When Cu on Al's site in NbAl3 [I4/mmm] (the lowest of the inequivalent sites) is calculated with PBEsol on r2SCAN geometries (remark: not checked against measurements), the defect formation energy of dissolved Cu, chemical potentials fixed by bulk Cu and bulk Al is 0.56 eV. When the dissociation of adsorbed SiHCl$_{3}$ into adsorbed SiHCl$_{2}$ and Cl on Rh(100) is calculated with harmonic transition-state theory on RPBE//rev-vdW-DF2 (remark: it probably has a faster way to split; further bonds break past the saddle), the 300 °C reverse rate constant per site at unit coverages, log10(k/s⁻¹) is -3.8 and the log10 of the reactive sticking coefficient at 300 °C is -11.2. We ran RPBE on r2SCAN geometries on the recoil ejection of Zr from the surface of monoclinic ZrO$_{2}$(-111) hydroxylated with 4.5 bridging OH/nm² (Zr atom 2.05 Å below the topmost atom, with 6 Zr-O bonds to the surface, recoil along the outward surface normal, 1.33 nm² cell, 0 K) (remark: not checked against measurements; the free atom's calculated spin isn't the real one's) and found that its unrelaxed removal energy of neutral Zr (all atoms fixed) is 21.70 eV. When the reaction dmap* → CH3CHCH2N(CH3)CH3* + O* on Al/Cu-terminated θ-CuAl2(101) (dmap: 1-dimethylamino-2-propoxide) is calculated with harmonic transition-state theory on r2SCAN+rVV10//rev-vdW-DF2 (remark: the same calculation in rev-vdW-DF2 missed its lab check on barriers; the barrier may be too low, as DFT didn't follow the whole path), the log10 of the forward rate coefficient in s⁻¹ at 200 °C is 4.3, the log10 of the forward rate coefficient in s⁻¹ at 300 °C is 5.9, the log10 of the forward rate coefficient in s⁻¹ at 400 °C is 7.0 and the 300 °C reverse rate constant per site at unit coverages, log10(k/s⁻¹) is -1.6. We ran BEEF-vdW on rev-vdW-DF2 geometries on an ordered monolayer of the carboxylic acid C13H10O2 (R-COOH → RCOO* + ½ H2, R = biphenyl-4-yl) on clean Au(111) (2-molecule cell, 4.58 molecules/nm²) (remark: this kind of calculation missed its lab check; such changes were mostly too negative; without the herringbone reconstruction) and found that its change in work function after coating (Δφ) is -0.93 eV. We ran TASK on O interstitial near the amorphous HfO$_{2}$/amorphous In$_{2}$O$_{3}$ interface (at a depth of 1.0 Å in amorphous In$_{2}$O$_{3}$ from interface 1, first shell of 1 Hf + 2 In for defect charge +2 and 2 Hf + 2 In for -2) (remark: one site in one model; the defect moves or rebonds away from this site; not converged with the cell's size; the same calculation in HSE06 missed its lab check) and found that its U_eff = E(q+1) + E(q−1) − 2E(q) at q = +1 is -0.65 eV. When strontium interstitial in amorphous Si$_{2}$N$_{2}$O (charge 0 e, most stable site in each amorphous cell, cell-averaged) is calculated with r²SCAN (remark: this method missed its lab check; a learned potential made the glass; the guest binds to a flaw of the glass in some cells), the nearest-neighbour distance from Sr is 2.39 Å. When an O atom (bonded to 4 In; 3.07 Å from the defect) at an O vacancy with one H 4.2 Å away (charge -1; as H on metal; the missing O was bonded to 1 In and 2 Ga; the metals nearest to the vacant site are Zn at 1.7 Å, In at 1.8 Å, In at 2.3 Å, In at 2.4 Å and Ga at 3.5 Å) in amorphous In-Ga-Zn oxide (In:Ga:Zn = 4:1:1) is calculated with r²SCAN (remark: such values missed their lab check; a learned potential made the glass; metals trap two of the electrons, and in HSE06 such forms are almost never as stable as charge +1), the ¹⁷O quadrupolar coupling constant C_Q is -1.94 MHz and the quadrupole asymmetry parameter η is 0.24. We ran PBEsol ΔSCF on r2SCAN+rVV10 geometries on a Ta atom (bonded to 5 F, and to Ir of the surface) of intact adsorbed TaF5 on clean Ir(111) (surface concentration Γ = 0.98 nm⁻²) (remark: its lab check passed, but had no case like this; its calibration, in a metal, may not carry over; less sure for a transition metal in a compound) and found that its Ta 4f7/2 core-level binding energy relative to E$_{F}$ (calibrated against one experimental peak) is 25.66 eV. We ran r2SCAN+rVV10 on the removal of one surface atom as Ru(g) on ruthenium (10-10) surface, bare before adsorption, with 1.1 × 10¹⁴ I atoms/cm² adsorbed (0.92 nm² slab cell) (remark: not checked against measurements; an upper bound; its electronic state is in doubt; r2SCAN+rVV10's magnetism here may be an artefact) and found that its energy of removal at the most favourable site found, using surface ligands where any are needed is 7.82 eV. We ran DD-PBE0 on hydrogen interstitial (H_i) in a-In-Sn-Zn-O with In:Sn:Zn = 1:1:1 (structure 4, 150 atoms per cell) (remark: a learned potential made the glass; the activation energy is too high, to judge by measurements on In-Ga-Zn oxides) and found that its percolation threshold energy for long-range hopping above the most stable site, charge state +1 is 1.29 eV. We ran DD-PBE0 on HSE06 geometries on Sb on Y's site in cubic Y2O3 [Ia-3] (charge +1, spin 1/2, on the Y site with 6 O at a mean 2.28 Å, about C3 symmetry, nucleus: Y with 6 O at 2.24 to 2.32 Å, 4.02 Å from the atom with the most spin, mean of 3 alike) (remark: this charge is never the stable one) and found that its Voronoi spin population of the atom is 0.004 electrons. We ran PBEsol on HSE06 geometries on Ag on Sn's site in rutile SnO2 [P42/mnm] (charge 0, spin 1/2, about C2h symmetry, nucleus: Sn with 6 O at 2.02 to 2.07 Å, 3.21 Å from the atom with the most spin, mean of 2 alike) (remark: the isotropic part lacks core polarization) and found that its isotropic ¹¹⁹Sn hyperfine coupling constant A$_{iso}$ is 120 MHz and its A$_{dip}$(¹¹⁹Sn) (A∥ = A$_{iso}$ + 2A_dip) is -4.57 MHz. When the band of the antisymmetric C-H stretch of CH3 bonded to Si (6 modes per cell) at the reacting site after the step SiMe3(NMe2) → SiMe3* + NMe2* on clean Ag(111) (1.2 nm² per periodic cell) is calculated with r2SCAN+rVV10 (remark: such values missed their lab check in r2SCAN+rVV10; the product may have lower forms), the intensity-weighted band center in the harmonic approximation is 3061 cm⁻¹, the anharmonic wavenumber ν̃_anh (Morse approximation) is 2930 cm⁻¹ and the harmonic frequency of the deuterated isotopologue (D replacing H) is 2263 cm⁻¹. We ran PBEsol (partly with r2SCAN force constants) + T-matrix and Boltzmann transport on C$_{O}$ in alpha-gallium(III) oxide [R-3c, No. 167] (orientation-averaged, 1E20 defects/cm3, defect charge -1 e, 1 unpaired e⁻, free-carrier scattering not included) (remark: the same calculation in r2SCAN missed its lab check on dopants that give free carriers; the defect's scattering is probably a little low; leaves out scattering by the defect's spin or reorientation; the change in the bonds probably reaches beyond the atoms calculated) and found that its decrease in the lattice contribution to the thermal conductivity at 300 K is 5.5 % and its Δ(1/κ) at 300 K is 3.9 m K/kW. When the F$_{O}$–F$_{O}$ complex in zircon-type ZrSiO$_{4}$ (charge +1, spin 1/2, about C2 symmetry, nucleus: Zr with 6 O at 2.14 to 2.33 Å and 2 F at 2.32 Å, with the most spin) is calculated with PBEsol on HSE06 geometries (remark: not checked against measurements; this charge is never the stable one), the ⁹¹Zr quadrupole coupling constant C$_{Q}$ is -25.0 MHz.